Calculated properties

Crystal & Symmetry & System & Method & Remark & Result \\
\hline
WMoPt₄ & P4/mmm & - & SevenNet-l3i5 (machine-learned potential) & without LO-TO splitting & maximum zone-center phonon frequency (no LO-TO splitting) 211 cm-1 \\
NbAlCo₄ & F-43m & - & WC & - & magnetic moment 0.00 μB/atom \\
Ti₅Al & Cmmm & - & PET-OMat-S (machine-learned potential) & - & formation energy -0.16 eV/atom \\
InGaBi₂S₂ & Cm & +1.12% [001]/[010] shear strain & HSEsol+SOC & - & calculated band-gap energy 0.43 eV \\
Y2MoWO8 & C2 & - & OFR2 & doubtful: it includes the strain energy of another functional's geometry & E_mix (ref. YWO₄ and YMoO₄, both C2/c) -15.22 meV atom⁻¹ \\
AgMgSn & I4mm & - & r2SCAN+SOC & doubtful & density of states within about 0.2 eV of the Fermi energy 0.319 states/eV per atom; Fermi-surface average of v_F 11.17 10⁵ m/s \\
Hf₂Ti₂N₃ & I4/mmm & - & HSE & doubtful: it includes the strain energy of another functional's geometry & formation energy -1.55 eV/atom \\
Be₅Pt & F-43m & (001)-plane biaxial strain: -3.6% & GGA-PBEsol & - & energy difference ΔE with respect to the unstrained lattice 35.78 meV atom⁻¹; mean biaxial stress (tension positive) -19.09 GPa \\
In4Al2AsSb5 & P3m1 & - & HISS & - & calculated band-gap energy 0.58 eV \\
NiVF₆ & R-3 & - & SevenNet-l3i5 (machine-learned potential) & not the ground state; without LO-TO splitting & maximum zone-center phonon frequency (no LO-TO splitting) 632 cm-1 \\
Pb₂Sn₂SeS₂Te & Cm & - & DFT-LDA & - & maximum phonon frequency at Γ (simulation cell) 189.4 cm-1 \\
wurtzite InAs & P63mc & -3% biaxial strain in the (0001) plane & GFN1-xTB (tight binding) & - & energy difference ΔE with respect to the unstrained lattice 13.57 meV atom⁻¹; mean biaxial stress (tension positive) -2.613 GPa \\